{"formula": "amorphous InGaZnO4 of low density (4.75 g/cm³)", "case": "Zn atom (neighbours O at 1.91, 1.96, 1.99 and 2.05 Å; nearest metal Ga at 3.03 Å; 5.43 Å from the defect) at an O vacancy (charge +1; the missing O was bonded to 2 In and 1 Zn; nearest metals In at 2.1 Å, Zn at 2.5 Å, In at 2.5 Å, Ga at 3.1 Å and Ga at 3.6 Å)", "xc": "HSE06 on r2SCAN geometries", "remark": "a learned potential made the glass; this form is never the stable one in HSE06", "local s spin magnetization inside the PAW sphere [electrons]": 0.002, "α minus β p-electron population in the atom's PAW sphere [electrons]": 0.002, "net spin of d character in the atom's projector augmented-wave sphere [electrons]": 0.001}